Calculated properties

NbTaW2 (#35) by DFT (PBE) -> V/N 17.1 Å3/atom
CdHgZr2S6 (#155) by PET-OMAD-S (machine-learned potential) -> V/N 22.0 Å3/atom